When SiO2 (amorphous, fused quartz) at ambient pressure is measured, the static permittivity is 3.9 (at 1 MHz). stishovite (SiO2) [P42/mnm, no. 136] (at 6 GPa) was studied in GGA-PBE, where its low-frequency dielectric constant equals 10.8. Within r2SCAN+D4, In2Te5 [I4/m, no. 87] is found to have a low-frequency dielectric constant of 21.2. In the lab, CdS (P63mc) at ambient pressure shows a static permittivity of 9.53 (single crystal, SAW substrate). wurtzite CdS (at 1 GPa) was studied in GGA-PBEsol (remark: doubtful), where its low-frequency dielectric constant equals 9.4. Na3Y3Se5S [Cm, no. 8] was studied in GGA-PBEsol, where its low-frequency dielectric constant equals 14.0. AgAlAs2P2 [C2, no. 5] was studied in GGA-PBEsol (remark: doubtful), where its low-frequency dielectric constant equals 18.2. Cs2SeBr6 [Fm-3m, no. 225] (uniaxially strained by +2.4% along [111], zero transverse strain) was studied in GGA-PBEsol, where its low-frequency dielectric constant equals 8.2. Within r²SCAN, ordered Mg0.5Zn0.5O [R3m, no. 160] (-1.2% isotropic strain within the (0001) plane) is found to have a low-frequency dielectric constant of 6.9. As measured, Hf0.5Zr0.5O2 (alloy, Pca21) has a static permittivity of 33.66 (at 100 kHz, 12 nm ALD ferroelectric film between TiN electrodes, annealed at 500 °C, from butterfly-shaped voltage sweep, capacitance-voltage). Within GGA-PBEsol, ordered Hf0.5Zr0.5O2 [P-4m2, no. 115] (+1.6% (110) biaxial strain, out-of-plane dimension fixed) is found to have a low-frequency dielectric constant of 137.4. Within GGA-PBEsol, Rb2InAlSe4 [I-42m] is found to have a low-frequency dielectric constant of 8.6. Within GGA-PBE, Al3BAs4 [P-43m, no. 215] (remark: doubtful) is found to have a low-frequency dielectric constant of 12.6. defect chalcopyrite ZnGa2Se4 (+1% isotropic strain within the (001) plane) was studied in GGA-PBE, where its low-frequency dielectric constant equals 11.1. Within GGA-PBEsol, monoclinic LiBO2 (uniaxially strained by -1.5% along [001]) is found to have a low-frequency dielectric constant of 5.4. Within GGA-PBEsol, Al3P2As [P3m1] (-3.6% biaxial strain in the (0001) plane) is found to have a low-frequency dielectric constant of 10.7. When CsCl (Pm-3m) is measured, the static permittivity is 7.2 (infrared reflectivity oscillator fit). rock-salt CsCl [Fm-3m] was studied in GGA-PBEsol, where its low-frequency dielectric constant equals 6.1. Within GGA-PBEsol, ordered Ga0.5Al0.5P0.5As0.5 [P3m1, no. 156] (-0.5% isotropic strain within the (0001) plane) (remark: doubtful) is found to have a low-frequency dielectric constant of 12.4. Within GGA-PBE, LaYS3 [P3m1, no. 156] (uniaxially strained by +3.6% along [0001], zero transverse strain) (remark: doubtful) is found to have a low-frequency dielectric constant of 24.1.